DFT results

crystal; space group; case; method; remark; result
(11-20) Zn2SSe surface; R3m; 7.9 Å thin film; DFT-PBE; -; "mean distance to the nearest neighbour 2.336 Å; distance between the film's outermost nuclei 6.506 Å; shortest distance between two atoms 2.284 Å"
(11-20) AlBN2 surface; R3m; 7.1 Å thin film; PBEsol+D3(BJ); -; ionization energy 4.86 eV
vanadium monophosphide; -; (10-10) surface slab, ~8 Å thick, outermost P replaced by Se; DFT-PBE; -; "density of states within about 0.2 eV of the Fermi level 0.989 states/eV per atom; spin polarisation near the Fermi level 13.54 %; largest spin moment on one atom 0.972 μB"
HfZrTiN3; P3m1; neutral V(Zr), 24-atom supercell, referenced to the pure elements; revTPSS; doubtful: it includes the strain energy of another functional's geometry; defect formation energy 3.24 eV
Pt3Se2Te4; Cm; -; DFT-PBE; -; energy of formation -0.37 eV/atom
tin(II) oxide; Pmn2_1; 2D form, 3 monolayers; rev-vdW-DF2; -; "mean distance to the nearest neighbour 2.148 Å; height between the outermost atoms 14.50 Å; mean spacing of the layers 5.904 Å"
GeSi2; C2/m; -; HSEsol; -; "calculated widest gap near the Fermi level 1.031 eV; calculated gap between filled and empty levels 1.031 eV"
cubic boron monoarsenide; F-43m; -; DFT-r2SCAN; -; energy of formation -0.11 eV/atom
LaY3Se4; Pm-3m; Zr(La), site fraction 1/4; PET-OMat-S (machine-learned potential); -; substitution energy 1.62 eV
(11-20) Ba2ScCAs surface; P-6m2; 4.2 Å thin film; AM05; doubtful: it includes the strain energy of another functional's geometry; surface energy 0.49 J/m2
(110) Ti3MoCo2 surface; Fmm2; 6.4 Å thin film; DFT-PBE; -; surface energy 2.33 J/m2
In3Ga3SbP5; P31m; -; DFT-PBEsol; -; mean electron mass 0.07 m_e